DFT results

The (110) surface of B2 MgAu (Pm-3m) (18.7 Å film) was studied in GGA-PBE, where its mean NN distance equals 2.839 angstrom, its slab thickness between the outermost nuclei equals 16.36 angstrom and its smallest interatomic separation equals 2.788 angstrom. Within GGA-PBEsol, the (110) facet of NiCu (Pm-3m) (film thickness 5.9 Å) is found to have a mean NN distance of 2.391 angstrom, a slab thickness between the outermost nuclei of 3.968 angstrom and a smallest interatomic separation of 2.367 angstrom. The (010) facet of ordered Ta<sub>0.5</sub>Nb<sub>0.5</sub>P (Pc) (film thickness 14.1 Å) was studied in r²SCAN, where its mean NN distance equals 2.491 angstrom, its slab thickness between the outermost nuclei equals 13.10 angstrom and its smallest interatomic separation equals 2.381 angstrom. Within GGA-PBEsol, the (100) facet of FeTeS (Pmn2<sub>1</sub>) (film thickness 9.0 Å) (remark: doubtful) is found to have a mean NN distance of 2.236 angstrom, a slab thickness between the outermost nuclei of 7.571 angstrom and a smallest interatomic separation of 2.083 angstrom. The (010) surface of MnP-type PdSi (Pnma) (8.7 Å film) was studied in GGA-PBE, where its mean NN distance equals 2.410 angstrom, its slab thickness between the outermost nuclei equals 6.654 angstrom and its smallest interatomic separation equals 2.374 angstrom. The (110) facet of CsCl-type MnPd (film thickness 17.4 Å) was studied in GGA-PBEsol (remark: not the ground state), where its mean NN distance equals 2.634 angstrom, its slab thickness between the outermost nuclei equals 15.28 angstrom and its smallest interatomic separation equals 2.571 angstrom. Within GGA-PBEsol, the (010) facet of ordered Sn<sub>0.5</sub>Ge<sub>0.5</sub>O<sub>2</sub> (Cmmm) (film thickness 6.6 Å) is found to have a mean NN distance of 1.928 angstrom, a slab thickness between the outermost nuclei of 6.054 angstrom and a smallest interatomic separation of 1.845 angstrom. The (100) facet of Co<sub>2</sub>ZrSi<sub>2</sub> (I4/mmm) (film thickness 7.4 Å) was studied in GGA-PBEsol, where its mean NN distance equals 2.319 angstrom, its slab thickness between the outermost nuclei equals 5.840 angstrom and its smallest interatomic separation equals 2.186 angstrom. Within GGA-PBEsol, the (010) facet of NbSb<sub>2</sub> (C2/m) (film thickness 7.2 Å) is found to have a mean NN distance of 2.785 angstrom, a slab thickness between the outermost nuclei of 5.670 angstrom and a smallest interatomic separation of 2.736 angstrom. The (11-20) facet of ordered W<sub>0.5</sub>Mo<sub>0.5</sub>N (P3m1) (film thickness 8.7 Å) was studied in GGA-PBEsol, where its mean NN distance equals 1.979 angstrom, its slab thickness between the outermost nuclei equals 7.585 angstrom and its smallest interatomic separation equals 1.921 angstrom. A (0001)-oriented film of W<sub>2</sub>Mo<sub>5</sub> (~13 Å slab cut parallel to {111} of the cubic parent structure, with Nb occupying the outermost Mo sites) was studied in GGA-PBEsol, where its mean NN distance equals 2.632 angstrom, its vertical distance between the top and bottom atoms equals 11.48 angstrom and its nearest-neighbor distance between a substituted site and the rest of the film equals 2.599 angstrom. The (110) facet of SnSeS (Imma) (film thickness 10.6 Å) was studied in GGA-PBEsol, where its mean NN distance equals 2.566 angstrom, its slab thickness between the outermost nuclei equals 8.739 angstrom and its smallest interatomic separation equals 2.477 angstrom. The (001) surface of CrB (Cmcm) (8.7 Å film) was studied in GGA-PBE (remark: doubtful), where its mean NN distance equals 1.942 angstrom, its slab thickness between the outermost nuclei equals 7.284 angstrom and its smallest interatomic separation equals 1.746 angstrom. Within GGA-PBE, the (100) surface of Ga3Al2As5 (Imm2) (4.1 Å film) is found to have a mean NN distance of 2.429 angstrom, a slab thickness between the outermost nuclei of 2.558 angstrom and a smallest interatomic separation of 2.423 angstrom. Within GGA-PBEsol, a two-dimensional (2D) nanosheet of Hf<sub>2</sub>Pt<sub>2</sub>Se<sub>3</sub>S<sub>5</sub> is found to have a mean NN distance of 2.477 angstrom, a vertical distance between the top and bottom atoms of 3.159 angstrom, a unit cell dimension a of 3.625 angstrom, a length of lattice vector b of 12.02 angstrom, an average nearest-neighbor distance around Se (CN = 3) of 2.545 angstrom and an average nearest-neighbor distance around S (CN = 3) of 2.485 angstrom. A sheet of 2H-CdI2 (P-3m1) (1 layer) was studied in PBE+D3(BJ), where its mean NN distance equals 3.004 angstrom, its vertical distance between the top and bottom atoms equals 3.477 angstrom and its unit cell dimension a equals 4.244 angstrom.